With r2SCAN-D4//PBE0-D3(BJ), we obtain for the gas-phase reaction InBr3(PH3) → InBr3 + PH3 (remark: this method missed its lab check) a BDE_298 of 62.5 kJ mol⁻¹. With r2SCAN-D4//PBE0-D3(BJ), we obtain for the gas-phase reaction CrBr → Cr + Br a BDE_298 of 318.7 kJ mol⁻¹. With ωB97M(2)//PBE0-D3(BJ), we obtain for the gas-phase reaction MoCl4(OiPr) → MoCl4 + OiPr (remark: not checked against measurements) a BDE_298 of 256.4 kJ mol⁻¹. Calculations on the gas-phase reaction As(NMe2)3 → As(NMe2)2 + NMe2 with ωB97M(2)//PBE0-D3(BJ) (remark: not checked against measurements) yield a BDE_298 of 250.0 kJ mol⁻¹. With PBE0-D3(BJ), we obtain for the gas-phase reaction TeBr → Te + Br (remark: spin-orbit coupling is treated only roughly) a BDE_298 of 229.2 kJ mol⁻¹ and a reaction entropy at 298 K and 1 bar of 94 J/(mol K). With PBE0-D3(BJ), we obtain for the gas-phase reaction Ga(triaz)3 → Ga(triaz)2 + triaz (triaz: 1,3-diisopropyltriazenido) (remark: not checked against measurements) a BDE_298 of 340.0 kJ mol⁻¹ and a reaction entropy at 298 K and 1 bar of 246 J/(mol K). Calculations on the gas-phase reaction GaCl3(SMe2) → GaCl3 + Me2S with CCSD(T)//PBE0-D3(BJ) yield a BDE_298 of 110.0 kJ mol⁻¹. With PBE0-D3(BJ), we obtain for the gas-phase reaction V(NtBu)(NMe2)3 → V(NtBu)(NMe2)2 + NMe2 (remark: not checked against measurements) a BDE_298 of 268.6 kJ mol⁻¹ and a reaction entropy at 298 K and 1 bar of 208 J/(mol K).